Calculated properties

According to r²SCAN+rVV10, HCl adsorbed on hydroxylated α-Al2O3(1-102), with 4.1 terminal OH and 4.1 bridging OH per nm² (coverage 0.82 per nm², reacted: split into Cl (on Al) and H (on O), 1 Cl-H bond opened) has a shortest Cl_ads–Al_surf bond distance of 2.25 Å, a shortest H_ads–O_surf bond distance of 0.97 Å and a minimum H-bond length, surface O-H···Cl (H···acceptor distance) of 2.08 Å.
At the rev-vdW-DF2 level, Cl(ads) on NiAl(110) with Al/Ni termination and 8.5 O(ads) per nm² already present (slab cell with a surface area of 0.94 nm²) (remark: the surface itself rearranges; the layer rearranges into a higher form than its reference, and a lower one may exist) shows a smallest bond length between Cl of the adsorbate and Al of the surface of 2.35 Å.